Simulation summary

## amorphous La$_{2}$Si$_{2}$O$_{7}$ network, reaction Si-O + H2O → Si-OH + H-O of one molecule with one Si-O bond, at one 1.62 Å bond picked for a low product, with the attacked Si bonded to 4 O, and the leaving O to 1 Si and 2 La at angles of 100° and 145° to the bond, in the product
r2SCAN+rVV10 results
remark: a learned potential made the glass; other bonds change too
Bader charge of the attacked Si: 3.23 e
Bader charge of the leaving O: -1.37 e
Bader charge of the molecule's O: -1.51 e
Bader charge of the transferred H: 0.64 e

## amorphous hydrogenated silicon carbonitride (a-SiCN:H) containing 21 at.% hydrogen (Si$_{46}$N$_{32}$C$_{26}$H$_{28}$ model), reaction Si-H + H2O → Si-OH + H2 of one molecule with one Si-H bond, at one 1.48 Å bond picked as typical, with the attacked Si bonded to 1 H, 1 N and 2 C, and the leaving H to 1 Si, at the transition state
r2SCAN+rVV10 results
remark: the glass is a bond-switching model
Bader charge of the attacked Si: 2.86 e
Bader charge of the leaving H: -0.47 e
Bader charge of the molecule's O: -1.35 e
Bader charge of the transferred H: 0.36 e

## OSG network (SiCOH) of composition Si$_{27}$C$_{18}$O$_{45}$H$_{54}$ with 1.5 silicon atoms per CH3 group, reaction Si-O + HBr → Si-Br + H-O of one molecule with one Si-O bond, saddle-point geometry for one typical bond, originally r(Si–O) = 1.62 Å, θ(Si–O–Si) = 139°, CN(attacked Si) = 4 O, CN(leaving O) = 2 Si
r2SCAN+rVV10 results
remark: the glass is a bond-switching model
Bader charge of the attacked Si: 3.18 e
Bader charge of the leaving O: -1.54 e
Bader charge of the molecule's Br: -0.66 e
Bader charge of the transferred H: 0.63 e

## OSG network (SiCOH) of composition Si$_{22}$C$_{22}$O$_{33}$H$_{66}$ with as many CH3 groups as silicon atoms, reaction Si-CH3 + HCl → Si-Cl + CH4 of one molecule with one Si-CH3 bond, after the molecule has cleaved one typical 1.84 Å bond between the attacked Si center with 3 O and 1 C ligands and a leaving C connected to 3 H and 1 Si at 110, 111 and 112 degrees to that bond
r2SCAN+rVV10 results
remark: the glass is a bond-switching model
Bader charge of the attacked Si: 3.21 e
Bader charge of the molecule's Cl: -0.77 e

## amorphous SiN:H network in which H makes up 20% of the atoms (Si$_{44}$N$_{62}$H$_{26}$ cell), reaction Si-N + H2 → Si-H + H-N of one molecule with one Si-N bond, FS of the reaction at a single 1.88 Å bond chosen for low E$_{TS}$, 4 N around the attacked Si and 3 Si around the leaving N, its other bonds at 119° and 129° to this one
r2SCAN+rVV10 results
remark: the glass is a bond-switching model
Bader charge of the attacked Si: 3.02 e
Bader charge of the leaving N: -2.00 e
Bader charge of the molecule's attacking H: -0.68 e
Bader charge of the transferred H: 0.44 e

## B/P co-doped amorphous silica (3 B and 2 P per 14 Si, Si$_{28}$B$_{6}$P$_{4}$O$_{75}$ supercell), reaction Si-O + NH3 → Si-NH2 + H-O of one molecule with one Si-O bond, final state, one representative site with initial d(Si–O) = 1.61 Å and ∠Si–O–Si = 139°, attacked Si neighbors 4 O, leaving O neighbors 2 Si
r2SCAN+rVV10 results
remark: the glass is a bond-switching model; other bonds change too
Bader charge of the attacked Si: 3.23 e
Bader charge of the leaving O: -1.45 e
Bader charge of the molecule's N: -1.63 e
Bader charge of the transferred H: 0.66 e

## amorphous hydrogenated silicon carbonitride (a-SiCN:H) containing 39 at.% hydrogen (Si$_{36}$N$_{22}$C$_{28}$H$_{54}$ model), reaction Si-H + H2S → Si-SH + H2 of one molecule with one Si-H bond, at one 1.5 Å bond picked as typical, with the attacked Si bonded to 1 H, 1 N and 2 C, and the leaving H to 1 Si, before the molecule comes
r2SCAN+rVV10 results
remark: the glass is a bond-switching model
Bader charge of the attacked Si: 2.77 e
Bader charge of the leaving H: -0.67 e

## amorphous Si$_{44}$O$_{66}$ cell representing SiOₓ at x = 1.5, reaction Si-Si + NH3 → Si-NH2 + H-Si of one molecule with one Si-Si bond, at one 2.42 Å bond picked for a low transition state, with the attacked Si bonded to 2 O and 2 Si, and the leaving Si to 2 O and 2 Si at angles of 101°, 105° and 125° to the bond, with the molecule beside it, before it reacts
r2SCAN+rVV10 results
remark: the glass is a bond-switching model; other bonds change too
Bader charge of the attacked Si: 1.65 e
Bader charge of the leaving Si: 2.15 e
Bader charge of the molecule's N: -1.30 e
Bader charge of the transferred H: 0.46 e

## amorphous CaMgSi$_{2}$O$_{6}$ network, reaction Si-O + H2O → Si-OH + H-O of one molecule with one Si-O bond, at one 1.91 Å bond picked for a low product, with the attacked Si bonded to 5 O, and the leaving O to 2 Si and 1 Mg at angles of 93° and 138° to the bond, with the molecule beside it, before it reacts
r2SCAN+rVV10 results
remark: a learned potential made the glass; other bonds change too
Bader charge of the attacked Si: 3.25 e
Bader charge of the leaving O: -1.64 e
Bader charge of the molecule's O: -1.41 e
Bader charge of the transferred H: 0.67 e

## non-crystalline SiOCN with 11 atom % H (represented by Si$_{40}$O$_{40}$N$_{18}$C$_{10}$H$_{14}$), reaction Si-C + HF → Si-F + H-C of one molecule with one Si-C bond, at one 1.88 Å bond picked as typical, with the attacked Si bonded to 2 O, 1 N and 1 C, and the leaving C to 2 H and 2 Si at angles of 106°, 106° and 129° to the bond, in the product
r2SCAN+rVV10 results
remark: the glass is a bond-switching model
Bader charge of the attacked Si: 3.22 e
Bader charge of the leaving C: -0.75 e
Bader charge of the molecule's F: -0.87 e
Bader charge of the transferred H: 0.02 e

## silicon-rich amorphous SiN:H containing 13 at.% hydrogen (modeled as Si$_{52}$N$_{56}$H$_{16}$), reaction Si-N + NH3 → Si-NH2 + H-N of one molecule with one Si-N bond, product of attack at the Si of one SiN4 unit, on a typical 1.75 Å bond whose leaving N was shared by 3 Si at 118° and 127° to it
r2SCAN+rVV10 results
remark: the glass is a bond-switching model; the attacked bond doesn't fully break
Bader charge of the attacked Si: 3.10 e
Bader charge of the leaving N: -2.00 e
Bader charge of the molecule's N: -1.57 e
Bader charge of the transferred H: 0.43 e

## non-crystalline SiBCN with 8 atom % H (represented by Si$_{28}$B$_{24}$N$_{54}$C$_{8}$H$_{10}$), reaction Si-C + H2 → Si-H + H-C of one molecule with one Si-C bond, before the molecule arrives at one representative 1.96 Å Si–C bond, attacked Si coordinated by 3 N and 1 C, leaving C by 1 B and 3 Si at 80°, 108° and 134° to that bond
r2SCAN+rVV10 results
remark: the glass is a bond-switching model
Bader charge of the attacked Si: 2.97 e
Bader charge of the leaving C: -2.66 e

## OH-containing amorphous SiO$_{2}$ (OH/Si molar ratio 1/6, cell composition Si$_{36}$O$_{75}$H$_{6}$), reaction Si-O + HF → Si-F + H-O of one molecule with one Si-O bond, final state, one representative site with initial d(Si–O) = 1.61 Å and ∠Si–O–Si = 156°, attacked Si neighbors 4 O, leaving O neighbors 2 Si
r2SCAN+rVV10 results
remark: the glass is a bond-switching model; the attacked bond doesn't fully break
Bader charge of the attacked Si: 3.28 e
Bader charge of the leaving O: -1.53 e
Bader charge of the molecule's F: -0.86 e
Bader charge of the transferred H: 0.71 e

## amorphous Si$_{3}$N$_{4}$ network, reaction Si-N + HF → Si-F + H-N of one molecule with one Si-N bond, FS of the reaction at a single 1.66 Å bond chosen for low E$_{TS}$, 4 N around the attacked Si and 3 Si around the leaving N, its other bonds at 113° and 121° to this one
r2SCAN+rVV10 results
remark: a learned potential made the glass; the attacked bond doesn't fully break
Bader charge of the attacked Si: 3.10 e
Bader charge of the leaving N: -2.08 e
Bader charge of the molecule's F: -0.87 e
Bader charge of the transferred H: 0.48 e

## amorphous SiO$_{2}$ network, reaction Si-O + HF → Si-F + H-O of one molecule with one Si-O bond, final state, one representative site with initial d(Si–O) = 1.62 Å and ∠Si–O–Si = 128°, attacked Si neighbors 4 O, leaving O neighbors 2 Si
r2SCAN+rVV10 results
remark: a learned potential made the glass
Bader charge of the attacked Si: 3.27 e
Bader charge of the leaving O: -1.47 e
Bader charge of the molecule's F: -0.85 e
Bader charge of the transferred H: 0.66 e

## amorphous Si$_{2}$N$_{2}$O network, reaction Si-N + H2O → Si-OH + H-N of one molecule with one Si-N bond, single representative site, initially r(Si–N) = 1.75 Å, 4 N on the attacked Si, 3 Si on the leaving N, angles to the bond 109°/121°, transition state
r2SCAN+rVV10 results
remark: a learned potential made the glass; the attacked bond doesn't fully break
Bader charge of the attacked Si: 3.11 e
Bader charge of the leaving N: -2.16 e
Bader charge of the molecule's O: -1.38 e
Bader charge of the transferred H: 0.57 e

## fluorinated silicate glass (SiOF) containing 7 at.% F (Si$_{36}$F$_{8}$O$_{68}$ cell), reaction Si-F + NH3 → Si-NH2 + HF of one molecule with one Si-F bond, at one 1.58 Å bond picked for a low product, with the attacked Si bonded to 1 F and 3 O, and the leaving F to 1 Si, at the transition state
r2SCAN+rVV10 results
remark: the glass is a bond-switching model
Bader charge of the attacked Si: 3.23 e
Bader charge of the leaving F: -0.82 e
Bader charge of the molecule's N: -1.54 e
Bader charge of the transferred H: 0.60 e

## amorphous hydrogenated silicon with 10 at.% hydrogen content (simulated as H$_{12}$Si$_{108}$), reaction Si-Si + HF → Si-F + H-Si of one molecule with one Si-Si bond, at one 2.49 Å bond picked for a low transition state, with the attacked Si bonded to 4 Si, and the leaving Si to 4 Si at angles of 82°, 111° and 132° to the bond, at the transition state
r2SCAN+rVV10 results
remark: a learned potential made the glass; other bonds change too; the highest of 2 saddles
Bader charge of the attacked Si: 0.05 e
Bader charge of the leaving Si: -0.02 e
Bader charge of the molecule's F: -0.78 e
Bader charge of the transferred H: -0.13 e

## hydrogenated amorphous silicon-carbon alloy (a-SiC:H) with 42 at.% H (model composition Si$_{40}$C$_{44}$H$_{60}$), reaction Si-Si + HF → Si-F + H-Si of one molecule with one Si-Si bond, at one 2.49 Å bond picked for a low product, with the attacked Si bonded to 1 H, 2 C and 1 Si, and the leaving Si to 3 C and 1 Si at angles of 98°, 107° and 135° to the bond, before the molecule comes
r2SCAN+rVV10 results
remark: the glass is a bond-switching model
Bader charge of the attacked Si: 2.13 e
Bader charge of the leaving Si: 1.84 e

## CH$_{2}$-bridged OSG (SiCOH) with CH$_{2}$ at 25% of the bridging sites (modeled as Si$_{32}$C$_{16}$O$_{48}$H$_{32}$), reaction Si-C + HCl → Si-Cl + H-C of one molecule with one Si-C bond, product geometry, one site chosen for a low TS energy (before reaction: bond length 1.87 Å, Si under attack bound to 2 O and 2 C, departing C bound to 2 H and 2 Si at 108°, 108° and 120° from the bond)
r2SCAN+rVV10 results
remark: the glass is a bond-switching model
Bader charge of the attacked Si: 3.06 e
Bader charge of the leaving C: -0.75 e
Bader charge of the molecule's Cl: -0.77 e
Bader charge of the transferred H: 0.03 e

## phosphosilicate glass (PSG) with P:Si = 1:8 (Si$_{32}$P$_{4}$O$_{74}$ model), reaction Si-O + HCl → Si-Cl + H-O of one molecule with one Si-O bond, single site picked for low TS energy, d(Si–O) = 1.63 Å, attacked Si coordination 4 O, leaving O coordination 2 Si, ∠Si–O–Si = 137°, results at the TS
r2SCAN+rVV10 results
remark: the glass is a bond-switching model; the highest of 2 saddles
Bader charge of the attacked Si: 3.17 e
Bader charge of the leaving O: -1.46 e
Bader charge of the molecule's Cl: -0.74 e
Bader charge of the transferred H: 0.66 e

## amorphous Si$_{40}$O$_{70}$ cell representing SiOₓ at x = 1.75, reaction Si-Si + H2O → Si-OH + H-Si of one molecule with one Si-Si bond, at one 2.29 Å bond picked for a low transition state and as typical, with the attacked Si bonded to 3 O and 1 Si, and the leaving Si to 3 O and 1 Si at angles of 100°, 109° and 120° to the bond, with the molecule beside it, before it reacts
r2SCAN+rVV10 results
remark: the glass is a bond-switching model
Bader charge of the attacked Si: 2.70 e
Bader charge of the leaving Si: 2.23 e
Bader charge of the molecule's O: -1.29 e
Bader charge of the transferred H: 0.65 e

## borosilicate glass with four B to 15 Si (modelled as Si30B8O72), reaction Si-O + H2O → Si-OH + H-O of one molecule with one Si-O bond, at one 1.62 Å bond picked for a low transition state, with the attacked Si bonded to 4 O, and the leaving O to 2 Si at an angle of 149° to the bond, with the molecule beside it, before it reacts
r2SCAN+rVV10 results
remark: the glass is a bond-switching model
Bader charge of the attacked Si: 3.26 e
Bader charge of the leaving O: -1.63 e
Bader charge of the molecule's O: -1.26 e
Bader charge of the transferred H: 0.63 e

## silicon oxycarbide (amorphous, 9 at% C, 0 at% H, model formula Si$_{42}$C$_{10}$O$_{64}$), reaction Si-C + H2 → Si-H + H-C of one molecule with one Si-C bond, at one 2.05 Å bond picked for a low transition state, with the attacked Si bonded to 2 O and 2 C, and the leaving C to 4 Si at angles of 100°, 101° and 113° to the bond, with the molecule beside it, before it reacts
r2SCAN+rVV10 results
remark: the glass is a bond-switching model
Bader charge of the attacked Si: 2.95 e
Bader charge of the leaving C: -2.66 e
Bader charge of the molecule's attacking H: 0.01 e
Bader charge of the transferred H: 0.00 e

## amorphous MgSiO3, reaction Si-O + HF → Si-F + H-O of one molecule with one Si-O bond, at one 1.62 Å bond picked as typical, with the attacked Si bonded to 4 O, and the leaving O to 1 Si and 2 Mg at angles of 98° and 130° to the bond, with the molecule beside it, before it reacts
r2SCAN+rVV10 results
remark: a learned potential made the glass; other bonds change too
Bader charge of the attacked Si: 3.23 e
Bader charge of the leaving O: -1.62 e
Bader charge of the molecule's F: -0.82 e
Bader charge of the transferred H: 0.70 e